{"formula": "reconstruction of clean monoclinic HfO2(001) in which S was then put in place of O at 0.9 per nm²", "case": "recoil ejection of S from the surface, T = 0 K, cell area A = 1.06 nm², E_recoil = 8.566 eV, outward and ⊥ surface, outermost S bound to 3 substrate Hf atoms, single trajectory", "xc": "r2SCAN molecular dynamics", "rise of the S (at 7.62 fs) [Å]": 0.54, "rise of the S (at 15.91 fs) [Å]": 1.07, "rise of the S (at 23.9 fs) [Å]": 1.51, "rise of the S (at 35.81 fs) [Å]": 2.04, "rise of the S (at 51.76 fs) [Å]": 2.55, "rise of the S (at 69.76 fs) [Å]": 3.02}